First-principles data

Sb2SeBr [R-3m] | r2SCAN+rVV10 | energy spacing of the two uppermost valence bands: 0.00 eV
C2H2Cl2N2PbS2 [P212121] | r2SCAN+rVV10 | energy spacing of the two uppermost valence bands: 0.00 eV
YSc3S6 [No. 11] | r2SCAN | energy spacing of the two uppermost valence bands: 0.36 eV
K2AlBr5 [No. 107] | r2SCAN+rVV10 | energy spacing of the two uppermost valence bands: 0.08 eV
BaZnO2 [Pnma] | r2SCAN | energy spacing of the two uppermost valence bands: 0.00 eV
BaCdScF7 [No. 63] | r2SCAN | energy spacing of the two uppermost valence bands: 0.00 eV
RbBe2AsH2 [No. 63] | r2SCAN | energy spacing of the two uppermost valence bands: 0.06 eV
NaLiGeF6 [No. 149] | r2SCAN | energy spacing of the two uppermost valence bands: 0.00 eV
CsNH2 [No. 1] | r2SCAN | energy spacing of the two uppermost valence bands: 1.94 eV
CsMgP [No. 129] | r2SCAN+rVV10 | energy spacing of the two uppermost valence bands: 0.00 eV
Li4GaBr5 [No. 156] | r2SCAN+rVV10 | energy spacing of the two uppermost valence bands: 0.59 eV
BaB2S4 [No. 14] | r2SCAN | energy spacing of the two uppermost valence bands: 0.00 eV